formula & space group & system & method & result \\
\hline
Ti3TaIn2C2 & P3m1 & (0001) surface & r²SCAN+rVV10 & surface energy 2.08 J/m² \\
Ga$_2$AlAsTe$_3$ & P222$_1$ & - & HSE & theoretical band gap 1.28 eV \\
BaCa$_2$O$_3$ (barium calcium oxide) & P$\bar{3}$m1 & nitrogen atom occupying an oxygen lattice site (NO) & the study of a defect (r²SCAN, against HSE06's band edges) & defect's formation energy in mid-gap, under the growth that favours it 1.41 eV; defect's formation energy in mid-gap on its cheapest site, under the growth that favours it 1.38 eV \\
Na$_2$SnO$_2$ (sodium tin oxide) & P$\bar{1}$ & - & r²SCAN+rVV10 & net magnetic moment 0.00 μB per atom \\
NiPdSi$_2$ (nickel palladium silicide) & Pmc2$_1$ & (111) slab, spin polarization neglected & r²SCAN & surface energy 1.52 J/m² \\
Ga$_3$AsTe$_2$Se & Cm & germanium atom occupying an arsenic lattice site (GeAs) & r²SCAN+rVV10, against HSE06's band edges & defect's acceptor level, above the valence-band top 0.00 eV; defect's deepest level, from the nearer band edge 0.00 eV \\
Rh-Al compound Rh$_3$Al$_4$ & R$\bar{3}$m & - & r²SCAN & shear modulus 74 GPa; Young's modulus 194 GPa \\
L10 PtZn & P4/mmm & (101) surface & r²SCAN & work function 5.02 eV \\